Calculated properties

[PBEsol] Pt2PdTe6 (space group P-31m): calculated E_gap = 0.00 eV
[HSE06] ordered CaSe0.25Te0.75 (space group Cmmm), As_Se, 1 out of 4: substitution energy = 3.09 eV